Computed values

zirconium tetraiodide (C2/c)
functional: r2SCAN+rVV10 and r2SCAN
strongest infrared line: 170 cm-1
strongest infrared line's intensity: 254 km/mol
total infrared intensity: 754 km/mol
highest polar longitudinal frequency: 243 cm-1

orthorhombic Dy2TiO5
functional: r²SCAN
formation energy: -3.77 eV/atom

InSiTe3 (P-31m), conduction electrons
functional: HSE06+SOC
Seebeck coefficient at 300 K (doping 1e+18 per cm³): -473 μV/K
Seebeck coefficient at 300 K (doping 1e+19 per cm³): -277 μV/K
Seebeck coefficient at 300 K (doping 1e+20 per cm³): -102 μV/K
Seebeck coefficient at 300 K (doping 1e+21 per cm³): -31 μV/K

Pr-Ni-Sn compound Pr2Ni2Sn (Immm)
functional: r²SCAN
superconducting temperature at other mu star without 4f moments (0.10): 0.96 K
superconducting temperature at other mu star without 4f moments (0.16): 0.25 K

BaZrSi3O9 (P-6c2), holes
functional: r2SCAN+SOC
Seebeck coefficient at 600 K (doping 1e+18 per cm³): 766 μV/K
Seebeck coefficient at 600 K (doping 1e+19 per cm³): 567 μV/K
Seebeck coefficient at 600 K (doping 1e+20 per cm³): 369 μV/K
Seebeck coefficient at 600 K (doping 1e+21 per cm³): 174 μV/K

copper aluminum tin sulfide CuAlSnS4 (Imma), at 300 K
functional: r²SCAN
frequency below which heat is carried in 100 nm grains (50%): 61 cm-1
frequency below which heat is carried in 100 nm grains (90%): 226 cm-1

alpha-cesium chloride, at 300 K
functional: r2SCAN+rVV10
median free path (heat carriers): 15 nm
median speed (heat carriers): 1.6 km/s
median lifetime (heat carriers): 8.5 ps

ordered In0.75Al0.25Sb (I-42m), conduction electrons
functional: HSE06+SOC
Seebeck coefficient at 600 K (doping 1e+18 per cm³): -218 μV/K
Seebeck coefficient at 600 K (doping 1e+19 per cm³): -121 μV/K
Seebeck coefficient at 600 K (doping 1e+20 per cm³): -117 μV/K

orthorhombic perovskite lead zirconium oxide (Pbam), 3d core orbital of zirconium, reference: zirconium, in space group 194
functional: r²SCAN
binding energy from the valence band top: 179.65 eV
binding energy shift: 0.85 eV
initial state part of the shift: -1.12 eV
screening part of the shift: 1.97 eV

tungsten phosphide W3P (I-42m)
functional: r²SCAN
states at Fermi level with spin-orbit coupling: 0.58 per eV per atom
cohesive energy with spin-orbit coupling: 6.63 eV/atom

CrMo2Se4S2 (Pc), at 600 K
functional: r2SCAN+rVV10
frequency below which heat is carried (50%): 71 cm-1
frequency below which heat is carried (90%): 135 cm-1

barium strontium molybdenum nitride BaSr2MoN4 (Pmn2_1)
functional: r²SCAN
elastic constant (C44): 28.6 GPa
elastic constant (C55): 35.6 GPa
elastic constant (C66): 13.3 GPa

MgZnSi2P4 (I-4)
functional: r²SCAN
mean linear thermal expansion at 300 K: 4.8 ppm/K
mean linear thermal expansion from 300 to 1000 K: 5.9 ppm/K
fully quasi harmonic thermal expansion at 300 K: 4.9 ppm/K
mean Gruneisen parameter at 300 K: 0.70
thermal pressure at 300 K: 1.2 MPa/K
zero point swelling: 0.54 % of volume

CuAu-type copper indium sulfide
functional: r2SCAN+SOC
remark: The undoped crystal's own electrons and holes change the coefficient by 10 μV/K or more up to 10¹⁹ per cm³ at 600 K and up to 10²⁰ at 900 K, and the second set's often at heavier doping and lower temperature too. Those values, of which some even have their sign reversed, hang on the gap, and on giving electrons and holes the same relaxation time. r2SCAN usually makes a gap too narrow. HSE06 gives these bands a gap of 1.12 eV
undoped carriers of each sign (300 K): 1.7e+16 per cm³
undoped carriers of each sign (600 K): 1.1e+18 per cm³
undoped carriers of each sign (900 K): 6.1e+18 per cm³

Mg-Ru-Sn compound MgRuSn4 (I4/mcm), conduction electrons
functional: r2SCAN+SOC
remark: The undoped crystal's own electrons and holes change the coefficient by 10 μV/K or more up to 10²¹ per cm³ at 300 K, up to 10²¹ at 600 K and up to 10²¹ at 900 K, and the second set's often at heavier doping and lower temperature too. Those values hang on the overlap, and on giving electrons and holes the same relaxation time. HSE06 gives these bands no gap
highest power factor over relaxation time (300 K): 9.7 ×10¹⁰ W/(m K² s)
highest power factor over relaxation time (600 K): 9.4 ×10¹⁰ W/(m K² s)
highest power factor over relaxation time (900 K): 6.1 ×10¹⁰ W/(m K² s)

NiAs-type titanium monoselenide (P6_3/mmc)
functional: r²SCAN
remark: has imaginary modes; without LO-TO splitting
highest zone-center phonon: 278 cm-1